hydroxylated (-111) surface of monoclinic ZrO₂ with 4.5 bridging OH groups per nm², band of the O-H stretch of OH bonded to two Zr (one mode per cell) at the reacting site before the step O-H* + SiMe3(NMe2) → O-SiMe3* + HNMe2, simulation cell of 1.3 nm² | DFT (PBEsol) (remark: not checked against measurements; rough, from few k-points) | absolute IR intensity A per cell (E ∥ surface, both directions summed) 29 km/mol
amorphous SiO₂ after drying, with 1.4 free OH/nm² and exposed, strained Si centers, C atom (bonded to 3 H and C; one of 4 alike) of intact adsorbed Hf(NEtMe)4, surface coverage 0.69 nm⁻² | r2SCAN on r2SCAN+rVV10 geometries (remark: one small patch, and a learned potential made the glass; the surface is metastable, as it has a lower form; at best metastable, as a reacted form is lower) | atoms-in-molecules (AIM) charge on C in the ground state 0.07 e | Bader charge of C with the core hole (hole charge included) -1.10 e | gain in QTAIM electron population of the adsorbate due to the core hole (exaggerates the charge transfer) 0.06 | range (max − min) of C 1s shifts over like atoms in the initial-state approximation 0.55 eV
Ru(0001)/w-AlN(0001)/Ru(0001) junction in short circuit, 12 cation planes thick, hcp Ru strained to fit the film, abrupt single-domain model | r2SCAN+rVV10 (remark: not checked against measurements) | polarisation perpendicular to the film for its central atomic structure at E = 0, relative to the h-BN-like layered phase 135.4 μC cm⁻² | out-of-plane lattice strain in the center of the film relative to bulk under the same in-plane strain -0.1 % | bulk ⟨Δz⟩ (mean out-of-plane polar cation–anion offset) 0.59 Å
gas-phase ligand exchange between MoO₂I₂ and AlH₃ to form MoH(O)₂I and AlH₂I | ωB97M-V//ωB97X-D3(BJ) (remark: not checked against measurements) | ΔH_rxn at 298 K -26.3 kJ/mol | reaction Gibbs energy Δ_rG at 100 °C and 1 bar -36.2 kJ/mol | reaction Gibbs energy Δ_rG at 200 °C and 1 bar -39.2 kJ/mol | reaction Gibbs energy Δ_rG at 300 °C and 1 bar -42.2 kJ/mol | reaction Gibbs energy Δ_rG at 400 °C and 1 bar -45.3 kJ/mol
a-InGaZnO (In:Ga:Zn = 2:1:2), Zn atom (bonded to 4 O; 3.48 Å from the defect) at an O vacancy holding one H (charge +1; as H on metal; the missing O was bonded to 3 In; nearest metals In at 2.1 Å, In at 2.1 Å, In at 2.6 Å, In at 3.3 Å and Zn at 3.5 Å) | LAK on r2SCAN geometries (remark: such values missed their lab check; a learned potential made the glass) | ⁶⁷Zn quadrupole coupling C_Q (eQV_zz/h) 24.1 MHz
moly disilicide (space group No. 139), substitutional Na on the Mo site (NaMo) | DFT (r2SCAN) | Na Bader charge 0.75 e | Na site moment, m(Na) 0.0 μ_B | Ω_rel 7.1 Å3 | closest Na-Si contact 2.67 Å | closest Na-Mo contact 3.20 Å
Y–Ti co-doped polar o-phase ZrO₂ (Pca2_1) with Y on 12.5% and Ti on 6.25% of cation sites, compensated by vacancies on 3.12% of O sites, zero external stress, single Zr₂₆Y₄Ti₂O₆₂ SQS cell, concerted ferroelectric switching by O migration across the cation layers via Pbcm | HSE06 on r2SCAN+rVV10 geometries (remark: not checked against measurements; the polar phase is strongly distorted) | switching barrier E_b 145.1 meV per formula unit
amorphous Si₃N₄ with 4.3×10¹⁴ cm⁻² NH₂ and 4.3×10¹⁴ cm⁻² NH, reaction [CH3O3S]* + Hf(NMe2)4 → NMe2* + [CH3O3S]Hf(NMe2)3 (Hf(NMe2)4 = tetrakis(dimethylamido)hafnium) at a full inhibitor layer of methanesulfonic acid (bound by MeSO3H + NH2* → CH3SO3* + NH3; 3.4 per nm²), less one molecule per cell,, supercell area of 1.16 nm² | HSE06-D3(BJ)//r2SCAN+rVV10 (remark: not checked against measurements; an unconfirmed saddle; its edge-sharing tetrahedra may be unusually reactive; one patch of a glass that a learned potential made; the slab has a lower form) | apparent barrier (transition state vs. separated reactants) 0.74 eV | surface reaction barrier starting from the adsorbed state 1.78 eV
SiO2 on the polar faces of GaN, O vacancy (charge +2; 4.4 Å into the amorphous SiO2 from the interface at the Ga face (0001) of GaN; nearest its centre are O at 0.2 Å, Si at 1.5 Å and Si at 1.8 Å) in a stack | PBEsol on HSE06 geometries (remark: atoms' shifts narrowly missed their lab check; one small model of the interface; includes a wider rearrangement of the stack; atoms move off their sites; the defect has rebonded away from its first site) | initial-state O 1s core-level shift (CLS) in binding energy due to the defect for a single atom at 3.7 Å from its centre (3rd highest in value of 3 inequivalent sites there) -0.24 eV | initial-state O 1s BE shift due to the defect for the atom with the 2nd highest of 3 distinct values 3.7 Å from its center 0.11 eV | defect-induced O 1s core-level binding energy shift (initial-state approximation, single atom at 3.7 Å from the defect centre, highest-valued of 3 groups there) 0.21 eV | initial-state Si 2p binding energy shift due to the defect, for a single atom 3.7 Å from the defect centre 0.38 eV | initial-state O 1s binding energy shift due to the defect, for a single atom 3.9 Å from the defect centre 0.37 eV
gas-phase EI fragmentation TiFCl + e⁻ → [TiCl]⁺ + F + 2e⁻ | CCSD(T)//ωB97X-D3(BJ) (remark: not checked against measurements) | thermodynamic threshold (T = 0 K) 13.55 eV
Ni₂Al₃ (space group No. 164), interstitial Ni (Niᵢ), non-split, open-site interstitial, lowest E_f of those found | PBEsol + dilute-defect thermodynamics with r2SCAN vibrations (remark: not checked against measurements) | log10 of the equilibrium defect concentration per lattice site at 400 °C in the stoichiometric crystal -3.9 | log10 of the equilibrium defect site fraction (per lattice site) at 400 °C, 0.2 at.% Al excess -4.8 | log10 of the equilibrium defect site fraction (per lattice site) at 400 °C, 0.2 at.% Ni excess -2.5
cleavage of fluorine from surface-bound AlH₃F, with AlH₃ and F both staying adsorbed, on RuAl(100) terminated by aluminum | rev-vdW-DF2 (remark: this method puts whole depositions too far uphill) | ΔE_r (each adsorbed species calculated separately) 0.55 eV